Simulation summary

Formula, Symmetry, Case, Theory, Remark, ω_max(Γ) [cm⁻¹]
ordered Cs₀.₅K₀.₅NaTe, P4mm, "(110) biaxial strain, ε_∥ = +2.4%, ε_⊥ = 0", DFT-r2SCAN, without LO-TO splitting, 171